Calculated properties

formula	space group	method	mean Bader effective charge QB of Ca [e]	mean Bader effective charge QB of Mg [e]	mean Bader effective charge QB of In [e]
orthorhombic Ca₃Mg₃In₈	Immm	r2SCAN	1.37	1.16	-0.95